DFT results

With HSE06 on r²SCAN geometries, we obtain for a Zn atom (bonded to 4 O; 3.44 Å from the defect) at an O vacancy (charge +2; the missing O was bonded to 2 Ga and 1 Zn; nearest metals Ga at 2.1 Å, Zn at 2.2 Å, Ga at 2.6 Å, Zn at 3.0 Å and In at 3.2 Å) in amorphous form of InGaZnO4 (remark: such values missed their lab check; a learned potential made the glass; the sign means little, as η is near 1) a ⁶⁷Zn quadrupolar coupling constant C_Q of 16.8 MHz.